Computed values

| formula | symmetry | functional | calculated E_g (direct) [eV] |
|---|---|---|---|
| IrHS₂ | Pnnm, #58 | HSE06 | 1.95 |